{"compound": "Sn2Te5", "space_group": "C2/m", "method": "r2SCAN meta-GGA", "formation energy [eV per atom]": -0.10}
{"compound": "CaInAsSe", "space_group": "R3m", "method": "SevenNet-0 (machine-learned potential)", "formation energy [eV per atom]": -0.92}
{"compound": "antiperovskite Ca₃SnO", "method": "WC", "formation energy [eV per atom]": -1.84}
{"compound": "Nb2CoAl4", "space_group": "Cm", "method": "PET-OMat-S (machine-learned potential)", "formation energy [eV per atom]": -0.23}